{"compound": "gas-phase dissociative ionization e⁻ + TaCl4(NHMe) → TaCl3(NHMe) + Cl⁺ + 2 e⁻", "method": "ωB97M-V//ωB97X-D3(BJ)", "remark": "not checked against measurements", "thermochemical threshold at 0 K [eV]": 16.76}
{"compound": "electron-induced loss of a singly charged oxygen cation from gas-phase Mo(O)HCl leaving neutral MoHCl and 2 free electrons", "method": "r2SCAN-D4//ωB97X-D3(BJ)", "remark": "not checked against measurements", "thermochemical threshold at 0 K [eV]": 20.41}